{"compound": "(101) surface of α-cristobalite SiO2 with a single-silanol density of 4.9 nm⁻²", "system": "Br atom (bonded to B; accepting an H bond from O; one of 3 alike) of intact adsorbed BBr3, coverage 0.61 per nm²", "method": "PBEsol ΔSCF on r2SCAN+rVV10 geometries", "remark": "its lab check passed, but had no case like this", "Br 3d5/2 binding energy (referenced to the vacuum level of the adsorbate-free surface, calibrated to one measured line) [eV]": 75.05}
{"compound": "clean (0001) surface of β-Si3N4", "system": "Br atom (bonded to Si of the surface) of reacted HBr (split into Br (on Si) and H (on N)), coverage 0.67 per nm²", "method": "r2SCAN ΔSCF on r2SCAN+rVV10 geometries", "remark": "its lab check passed, but had no case like this; the surface is metastable, as it has a lower form; other products may be lower", "Br 3d5/2 binding energy (referenced to the vacuum level of the adsorbate-free surface, calibrated to one measured line) [eV]": 75.01}